HSE06 run on monoclinic Pd5Au [#12], (100)-oriented surface, 11.3 Å film (remark: doubtful: it includes the strain energy of another functional's geometry) finished: surface energy per unit area = 1.26 J m⁻²
r2SCAN+SOC run on rhombohedral LaY4Al2 [#166], (10-11)-oriented surface, 13.5 Å film finished: surface energy per unit area = 1.02 J m⁻²
r2SCAN+rVV10 run on BaRuPtO6 [P312], (11-20) surface, 10.5 Å film (remark: doubtful: it includes the strain energy of another functional's geometry) finished: surface energy per unit area = 1.03 J m⁻²
r2SCAN+SOC run on rhombohedral AgCu8 [#148], (0001)-oriented surface, 18.8 Å film (remark: doubtful: it includes the strain energy of another functional's geometry) finished: surface energy per unit area = 1.59 J m⁻²
PET-OMat-S (machine-learned potential) run on TaNb3C2N2 [P-6m2], (11-20) surface, 6.0 Å film finished: surface energy per unit area = 2.62 J m⁻²
MACE-MPA-0 (machine-learned potential) run on cubic ScCoCuIn [#216], (110)-oriented surface, 8.8 Å film finished: surface energy per unit area = 1.22 J m⁻²
PBEsol+U run on orthorhombic BaNiO2 [#63], (100)-oriented surface, 5.6 Å film (remark: doubtful: it includes the strain energy of another functional's geometry) finished: surface energy per unit area = 1.21 J m⁻²
HSE06 run on orthorhombic TaIrSi [#62], (110)-oriented surface, 8.1 Å film (remark: doubtful: it includes the strain energy of another functional's geometry) finished: surface energy per unit area = 3.10 J m⁻²